{"compound": "cubic Sr2ZrTiO6", "space_group": "Fm-3m, #225", "method": "SevenNet-0 (machine-learned potential)", "lowest Γ-point phonon frequency excluding acoustic modes (imaginary reported as negative) [1/cm]": -142.2}
{"compound": "ScYAlN3", "space_group": "Imm2", "method": "SevenNet-l3i5 (machine-learned potential)", "lowest Γ-point phonon frequency excluding acoustic modes (imaginary reported as negative) [1/cm]": -215.4}
{"compound": "wurtzite indium phosphide", "system": "under uniaxial strain of +0.8% in the [1-100] direction", "method": "GGA-PBEsol", "lowest Γ-point phonon frequency excluding acoustic modes (imaginary reported as negative) [1/cm]": 52.03}
{"compound": "ScAgSTe", "space_group": "Pmm2", "method": "PET-OMAD-S (machine-learned potential)", "lowest Γ-point phonon frequency excluding acoustic modes (imaginary reported as negative) [1/cm]": 66.54}